We ran r2SCAN+rVV10 on AuKC<sub>2</sub> in P4<sub>2</sub>/mmc ((001) in-plane biaxial strain of +2.4%, no out-of-plane cell relaxation) and found that its ΔE vs. the undeformed cell is 19.25 meV atom⁻¹ and its mean in-plane stress (negative in compression) is 5.091 GPa.
When Zn<sub>5</sub>S<sub>3</sub>SeTe in R3m (+3% equibiaxial strain in (10-10)) is calculated with BEEF-vdW, the ΔE vs. the undeformed cell is 12.61 meV atom⁻¹ and the mean in-plane stress (negative in compression) is 2.919 GPa.
We ran r²SCAN on Au<sub>2</sub>KCs<sub>3</sub>AsP in Pm (+2% equibiaxial strain in (001)) and found that its ΔE vs. the undeformed cell is 1.374 meV atom⁻¹ and its mean in-plane stress (negative in compression) is 0.303 GPa.
When barium cyanamide in R-3m (+1% equibiaxial strain in (0001)) is calculated with SCAN+rVV10, the ΔE vs. the undeformed cell is 0.640 meV atom⁻¹ and the mean in-plane stress (negative in compression) is 0.700 GPa.
We ran PBEsol on half-Heusler BiCoZr (+2% uniaxial deformation along [110]) and found that its ΔE vs. the undeformed cell is 3.827 meV atom⁻¹ and its σ (uniaxial, tension positive) is 3.175 GPa.
When Cd<sub>2</sub>GeSe<sub>4</sub> in I-42m (+0.8% equibiaxial strain in (001)) is calculated with LDA, the ΔE vs. the undeformed cell is 0.214 meV atom⁻¹ and the mean in-plane stress (negative in compression) is 0.205 GPa.
We ran PET-OMAD-S+D3(BJ) (machine-learned potential) on ZrSSe in P2<sub>1</sub>/m (-0.75% equibiaxial strain in (100)) and found that its ΔE vs. the undeformed cell is 1.108 meV atom⁻¹ and its mean in-plane stress (negative in compression) is -1.077 GPa.
We ran PBEsol on wolframite-type magnesium tungstate (+1% equibiaxial strain in (001)) and found that its ΔE vs. the undeformed cell is 1.659 meV atom⁻¹ and its mean in-plane stress (negative in compression) is 2.380 GPa.
We ran PBEsol+D3(BJ) on potassium fluoride in Fm-3m ((111) in-plane biaxial strain of +1.6%, no out-of-plane cell relaxation) and found that its ΔE vs. the undeformed cell is 1.697 meV atom⁻¹ and its mean in-plane stress (negative in compression) is 1.274 GPa.
We ran r²SCAN on PbHfSr<sub>4</sub>O<sub>8</sub> in P2/m (strained +6.75% in shear between [001] and [010]) and found that its ΔE vs. the undeformed cell is 13.85 meV atom⁻¹ and its shearing stress is 4.307 GPa.
We ran r²SCAN on CaGeO3 perovskite in Pnma (-0.5% uniaxial strain along [001]) and found that its ΔE vs. the undeformed cell is 0.222 meV atom⁻¹ and its σ (uniaxial, tension positive) is -1.365 GPa.
We ran EAM (force field) on omega-Nb in P6/mmm (+1.5% uniaxial strain along [1-100]) and found that its ΔE vs. the undeformed cell is 0.853 meV atom⁻¹ and its σ (uniaxial, tension positive) is 0.994 GPa.